Compound & System & Method & Total spin magnetic moment of the cell [Bohr magnetons] & Largest on-site spin moment [Bohr magnetons] \\
\hline
zircon-type HfSiO4 & vanadium-for-Si substitution, substituted fraction x = 1/8 & r2SCAN+rVV10 & 1 & 0.766 \\